monoclinic Ba2Sr3Sb4 (barium strontium antimonide) (No. 14), (010) slab, Ba-terminated, with Sr beneath, from the bulk band edges | r2SCAN+rVV10 | ionization energy: 2.66 eV
MnNi4Ga3 (R-3m), (0001) surface, ending in half a plane of Ni over Ga | DFT (r2SCAN) | mean surface energy: 1.53 J/m² | mean tensile surface stress averaged over directions: 2.3 N/m
orthorhombic ZnGaAlO4 (zinc gallium aluminum oxide) (No. 74), (110) slab, terminated by a half-occupied layer of Zn, with 2 O beneath | DFT (r2SCAN) | surface energy: 1.50 J/m2
triclinic BaZnP2O7 (No. 2), (010) slab, O-terminated, with O and O beneath, from the bulk band edges | hybrid DFT (HSE06) | electron affinity: 1.84 eV
baddeleyite-type HfO2, H interstitial paired with an Y substitutional on Hf | DFT (r2SCAN) | transition level above valence band (0/-2): 3.48 eV
monoclinic Ba2WO3F4 (No. 9), vacancy-mediated Ba self-diffusion, ion charge: 2, path: the easiest | HSE06 on a learned potential's paths | migration barrier: 1.22 eV
YSnF7 (P21/c), Mg on Y's site | r2SCAN with HSE06 band edges (remark: further charges may be stable) | unpaired electrons (charge 0): 1 | unpaired electrons (charge -1): 0.00
wurtz-stannite AgCd2GaS4, self-trapped electron | DFT (r2SCAN) (remark: no self-trapped carrier was found) | trapping energy: 0.00 eV
monoclinic Cu2CdGeSe3S (No. 8), self-trapped hole | DFT (r2SCAN) (remark: no self-trapped carrier was found) | trapping energy: 0.00 eV
tetragonal Cu2MgSnTe4 (copper magnesium tin telluride) (No. 82), self-trapped electron | r2SCAN+rVV10 (remark: no self-trapped carrier was found) | trapping energy: 0.00 eV
Ge(SeO3)2 (Pa-3), N on O's site, in the growth that favours it most | r2SCAN with HSE06 band edges | formation energy with Fermi level in mid gap: 4.24 eV
pyrite-type MgSe2 (Pa-3), Se vacancy | r2SCAN with HSE06 band edges | emission width at 300 K (hole capture at charge -1): 0.52 eV
tetragonal BeZnGe2As4 (No. 121), (101) slab, Ge-terminated, with As beneath and, on the other side, As-terminated, with Zn beneath | DFT (r2SCAN) | mean surface energy: 0.95 J/m² | mean tensile surface stress averaged over directions: 1.6 N/m
perovskite EuPdH3, (111) slab, terminated by a half-occupied layer of Pd, with EuH3 beneath | DFT (r2SCAN) | moment within spheres of topmost atoms (Eu): 6.75 μB
rhombohedral SrLaAsSe (No. 160), Zr substitutional on La | r2SCAN+rVV10 with HSE06 band edges | transition level above valence band (+1/0): 1.35 eV | transition level below conduction band (+1/0): 0.02 eV
monoclinic Cu3(SeO3)2I2 (No. 12) | r2SCAN+rVV10 | exfoliation energy: 13.0 meV/Å² | exfoliation energy: 28 meV/atom | layer ionisation energy: 6.45 eV
W1−xNbx (x = 0.25) (No. 229), random alloy | DFT (r2SCAN) | mean nearest neighbour distances (W–W): 2.76 Å | mean nearest neighbour distances (W–Nb): 2.78 Å | mean nearest neighbour distances (Nb–Nb): 2.79 Å
TbNi4Au (F-43m), (100) surface, ending in half a plane of Au over 2 Ni | DFT (r2SCAN) | work function: 4.66 eV
cubic HfZr3O (hafnium zirconium oxide) (No. 221), (110) slab, terminated by a half-occupied layer of Zr, with HfZrO beneath | DFT (r2SCAN) | surface energy: 2.07 J/m2
L21 ScCu2In | DFT (r2SCAN) | formation energy: -0.36 eV/atom
CdZn3O4 (Pmn21), Li on Cd's site | r2SCAN with HSE06 band edges (remark: further charges may be stable) | unpaired electrons (charge 0): 1 | unpaired electrons (charge -1): 0.00
cubic Mg3Si6P8 (No. 212), O substitutional on P, Wyckoff site 24e at 0.11, 0.14, 0.38, growth conditions giving the lowest defect formation energy | r2SCAN with HSE06 band edges | formation energy with Fermi level in mid gap: 1.57 eV
YxLa1−xB6 (x = 0.75) (No. 221), random alloy | DFT (r2SCAN) | formation energy: -0.50 eV/atom
zincblende Si0.5Ge0.5, Sb substitutional on Si paired with a P substitutional on Ge, alloy in an ordered configuration | hybrid DFT (HSE06) | net spin moment (charge +1): 1 μB | net spin moment (charge 0): 0 μB
orthorhombic Y3AlO6 (yttrium aluminum oxide) (No. 36), vacant Y site, 8b position, fractional coordinates 0.19, 0.39, 0.04 | r2SCAN with HSE06 band edges | zero phonon line (electron capture at charge -2): 4.17 eV | relaxation energy (electron capture at charge -2): 1.10 eV | mean phonon energy (electron capture at charge -2): 54 meV | lower bound on the Huang Rhys factor (electron capture at charge -2): 20.2 | classical barrier to nonradiative capture (electron capture at charge -2): 2.16 eV | emission peak if radiative (electron capture at charge -2): 3.07 eV
monoclinic Nb2O2(Se2O5)(SeO3)2 (No. 7), F substitutional on O, 2a site (0.59, 0.1, 0.33), most favorable growth conditions for the defect | r2SCAN with HSE06 band edges | formation energy with Fermi level in mid gap: 0.47 eV
tetragonal Y3RuPd2 intermetallic (No. 123), (101) slab, YPd-terminated, with YRu beneath | DFT (r2SCAN) | surface energy: 1.63 J/m2
Zr2WO4(PO4)2 (Pbcn), interstitial H | hybrid DFT (HSE06) | transition level above valence band (+1/-1): 4.18 eV | transition level below conduction band (+1/-1): 1.09 eV
YFe4Al8 (I4/mmm), (101) surface, ending in Al over Fe2Al2 and, on the other side, ending in Al over YFe2Al2 | DFT (r2SCAN) | mean surface energy: 1.82 J/m² | mean tensile surface stress averaged over directions: 0.5 N/m
petedunnite (CaZnSi2O6) (C2/c), Si vacancy | r2SCAN with HSE06 band edges | transition level above valence band (-3/-4): 5.14 eV | transition level below conduction band (-3/-4): 1.03 eV
monoclinic K2Fe(SO4)2·6H2O (No. 14), (001) slab, terminated by H (out of OH2), with H, OH (out of OH2), 2 O, H, K, SO2H, O, H, FeO2, H, O, SO2H, K, H, 2 O, OH2, H, H, OH2 and 2 O beneath, from the bulk band edges | hybrid DFT (HSE06) | ionization energy: 5.42 eV
monoclinic Sr2ZnSbP (No. 11) | r2SCAN+rVV10 with HSE06 band edges | p type limit above valence band: -0.17 eV | n type limit below conduction band: -0.23 eV